DFT results

DFT-PBEsol gives the W_Rh defect in RhTi2 (space group I4/mmm) (1 in 9) a mean density of states in a window of roughly ±0.4 eV centred on EF of 0.840 states/eV per atom. DFT-HSE06 gives the neutral Zn_Hg defect (site 3 of 3) in ZnHg6CdS8 (space group P-42m) (32-atom cell) a theoretical widest band gap in the vicinity of the Fermi level of 0.975 eV and a theoretical electronic gap between occupied and empty levels of 0.975 eV. DFT-HSE06 gives Pt substituting for Ni in HfNbNiGe2 (space group C2/m) (1 in 6) a mean density of states in a window of roughly ±0.4 eV centred on EF of 0.357 states/eV per atom. SCAN+rVV10 predicts that Ir substituting for Mg (site 1 of 2) in Mg2SiO4 (space group P-3m1) (1 in 12) has a net spin magnetic moment per cell of 0.999 μB and a maximum site-projected spin moment of 0.825 μB. optB86b-vdW predicts that As substituting for Si in CeMo2CSi2 (space group P4/mmm) (1 in 8) (remark: doubtful: it includes the strain energy of another functional's geometry) has an energy of substitution of 0.16 eV. DFT-r2SCAN predicts that the neutral Mo_Zr defect in MoNbZr (space group Imma) (36-atom cell) has a mean density of states in a window of roughly ±0.4 eV centred on EF of 0.940 states/eV per atom. DFT-r2SCAN predicts that SnZrSr2O6 (space group P2_1/c) has a formation energy from the elements of -3.06 eV atom⁻¹. SCAN predicts that A15 AuTa3 (space group Pm-3n) has a mean density of states in a window of roughly ±0.4 eV centred on EF of 1.057 states/eV per atom. WC predicts that AlAg2 (space group P4/nmm) (remark: doubtful) has a mean density of states in a window of roughly ±0.2 eV centred on EF of 0.302 states/eV per atom. DFT-r2SCAN gives Ag2IrY3(10-10) (space group P-3m1) (8.6 Å film) a surface energy per unit area of 1.15 J/m2. DFT-PBEsol gives Y2Sb(1 0 0) (space group I4/mmm) (4.4 Å film) a surface energy per unit area of 1.08 J/m2. HSE06+D3(BJ) gives a neutral Se vacancy (site 2 of 4) in TaNb2WSe8 (space group Imm2) (24-atom cell) (remark: doubtful: the cell's symmetry or starting geometry may have kept it from a lower structure) a mean density of states in a window of roughly ±0.4 eV centred on EF of 0.305 states/eV per atom. DFT-PBEsol predicts that the Ga_V defect in VFr2Br6 (space group Fm-3m) (1 in 4) has an energy of substitution of 0.96 eV. PET-OMat-S (machine-learned potential) gives the neutral V_B defect (site 1 of 3) in Ir3Mo2B5 (space group Imm2) (50-atom cell, from the pure elements) a formation enthalpy of 1.31 eV. HSEsol predicts that Pt2Si (space group I4/mmm) (remark: doubtful) has a mean density of states in a window of roughly ±0.4 eV centred on EF of 0.211 states/eV per atom. LDA (VWN) predicts that the W_Sc defect in Heusler GaCu2Sc (space group Fm-3m) (1 in 8) has a mean density of states in a window of roughly ±0.4 eV centred on EF of 0.318 states/eV per atom. r2SCAN+D3(BJ) predicts that Hf2TeS3Cl4 (space group Cm) has a formation energy from the elements of -1.59 eV atom⁻¹. DFT-r2SCAN predicts that the Fe_Cu defect in low-temperature orthorhombic CuLa2O4 (1 in 4) has an a-axis lattice constant of 5.346 Å, a unit-cell edge length b of 12.99 Å, a lattice parameter c of 5.555 Å, a ⟨d⟩ from the doped site to its 4 NNs of 1.940 Å and a lattice volume change on a per-atom basis of 1.241 %. PBEsol+DMFT predicts that GaCu2AgS4 (space group Fmm2) has a theoretical Eg of 0.00 eV. r2SCAN+SOC gives a neutral Au vacancy (next to 1 Au, 1 In and 6 Sn) in AuCuInSn3 (space group P3m1) (36-atom cell) a mean density of states in a window of roughly ±0.4 eV centred on EF of 0.395 states/eV per atom. DFT-PBEsol gives Ge substituting for Ga (site 1 of 2) in Ga3AlN2P2 (space group Amm2) (1 in 18) an energy of substitution of 0.82 eV. vdW-DF3-opt1 predicts that AlCuBaSi2(1 0 0) (space group I-4m2) (6.5 Å film) (remark: doubtful: it includes the strain energy of another functional's geometry) has a surface energy per unit area of 0.98 J/m2. optB88-vdW gives TaHf (space group Pm-3m) a compression modulus of 145 GPa. HISS gives an isolated sheet of Al2S2Se (space group C2/m) (4 layers) an electron band mass of 0.65 m_e.